Simulation summary

Task: estimate the r²SCAN on HSE06 geometries result for Y on Hf's site next to Zr on Hf's site in monoclinic HfO2 in P21/c (charge 0, spin 1/2, about C1 symmetry, nucleus: O with 3 Hf at 2.05 to 2.17 Å, 2.62 Å from the atom with the most spin) (remark: in a test radical the isotropic part was over 25% off the all-electron value).
Answer: ¹⁷O isotropic hyperfine coupling constant -20.0 MHz and anisotropic ¹⁷O hyperfine coupling constant b (A∥ = a + 2b) -18.3 MHz

Task: estimate the HSE06//r²SCAN+rVV10 result for 4H-SiC(0001), with one H on each top Si atom, after replacing 6.1 H per nm² by I (0.98 nm² cell) (remark: on the hexagonally stacked one of this polytype's two terraces; r2SCAN+rVV10 missed its lab check on level shifts).
Answer: E_HOMO of the slab's top half (vs. vacuum level) -5.63 eV and conduction band minimum of the slab's upper half relative to vacuum -3.47 eV

Task: estimate the HSE06-D3(BJ)//r²SCAN+rVV10 result for the reaction O-Fe(iPr-amd)* + H2O + H2O → O-Fe(OH)* + HiPr-amd + H2O (co-reactant's ligand exchange; following O-H* + Fe(iPr-amd)2 → O-Fe(iPr-amd)* + HiPr-amd; the grafted Fe is bonded to one O and one OH of the surface; iPr-amd = N,N'-diisopropylacetamidinato) on α-cristobalite SiO2(101) surface with a single-silanol density of 4.9 nm⁻² (1.63 nm² slab cell) (remark: not checked against measurements).
Answer: joint adsorption energy of the two molecules in the pre-reaction state, bound if negative -1.34 eV, energy of reaction between isolated reactants and isolated products 0.81 eV, E(separated products, best site found) − E(separated reactants) 0.47 eV, E(adsorbed products) − E(separated reactants), before desorption -1.34 eV and E(both gaseous products desorbed) − E(both adsorbed) 2.16 eV

Q: What does r2SCAN give for a Ga-on-Al substitution neighboring a Hf-on-Al substitution in alpha-Al2O3 in R-3c (net charge -1 e)?
A: The average Bader charge of 3 O atoms 1.9 Å from the defect center is -1.54 e, the average Bader charge of 3 O atoms 2.7 Å from the defect center is -1.59 e, the average Bader charge of 2 Al atoms 2.9 Å from the defect center is 2.52 e, the average Bader charge of 3 O atoms 3.1 Å from the defect center is -1.61 e and the average Bader charge of 3 Al atoms 3.1 Å from the defect center is 2.52 e.

Task: estimate the HSE06 result for Cd on Si's site in diamond cubic Si in Fd-3m (net spin 3 μB at charge +1 and 2 μB at charge 0) (remark: the spin is unsure).
Answer: (1+/0) CTL above the VBM 0.18 eV and (1+/0) CTL below the CBM 0.95 eV

Q: What does r²SCAN on HSE06 geometries give for a Hf-on-Al substitution neighboring a Hf-on-Al substitution in AlN (charge 0, spin 1, about Cs symmetry, nucleus: N with 3 Al at 1.84 to 1.88 Å and 1 Hf at 2.05 Å, 2.05 Å from the atom with the most spin, mean of 2 alike) (remark: the ground state is unsure)?
A: The quadrupolar coupling constant CQ for nitrogen-14 is -1.05 MHz and the ∫(ρ↑ − ρ↓) dV over the atom's Voronoi cell is 0.067 electrons.

Q: What does rev-vdW-DF2 give for atomic N on Cp-precovered Ru(0001) (1.9 Cp/nm²) (simulation cell of 1.59 nm² in the surface plane)?
A: The q_ads (Bader) is -0.90 e, the adsorbate-induced work function change is 0.03 eV and the harmonic ν_max of the adsorbate is 537 cm-1.

Task: estimate the HSE06 result for polar orthorhombic (Pca21) HfO2 with Se on 6.25% of the anion sites (stress-free, Hf32O60Se4 cell) (remark: not checked against measurements).
Answer: mean optical dielectric constant 4.94

Q: What does PW6B95-D3(BJ)//ωB97X-D3(BJ) give for the reactant complex (RC) of the protolysis W(CH3)5(NH2)(g) + NH3(g) → W(CH3)4(NH2)2(g) + CH4(g) (spin multiplicity 1) (remark: not checked against measurements)?
A: The ΔH_298 with respect to the isolated reactants is -34.6 kJ mol⁻¹.

Task: estimate the HISS result for an Au-on-In substitution in bixbyite In2O3 in Ia-3 (In site surrounded by 6 O atoms averaging 2.18 Å away, m_tot(q = +1) = 1 μB, m_tot(q = 0) = 0 μB, q = 0 not in its ground-state configuration) (remark: one charge is never the lowest (negative U); the host also self-traps holes; such values missed their lab check).
Answer: free-to-bound emission linewidth at 0 K (hole capture in charge state 0) 0.46 eV

Q: What does RPBE//rev-vdW-DF2 give for the dissociation of adsorbed CH3OH into adsorbed CH3O and H on Rh(100)?
A: The Ea from the adsorbed reactant is 0.68 eV and the saddle-point energy with respect to the gaseous reactant is 0.60 eV.

Task: estimate the RPBE ΔSCF on r²SCAN+rVV10 geometries result for a surface Ti atom (bonded to 8 Si, and to N of the adsorbate; 0.2 Å above the adsorbate-free surface's top heavy atom; one of 2 alike) beside intact adsorbed ZrCp(NMe2)3 on bare, unpassivated (001) surface of the C54 polymorph of TiSi2 (coverage 0.64 × 10¹⁴ cm⁻²) (remark: its lab check passed, but had no case like this; the thin slab distorts; the surface is metastable, as it has a lower form; at best metastable, as a reacted form is lower).
Answer: Ti 2p3/2 binding energy shift relative to the substrate peak 0.72 eV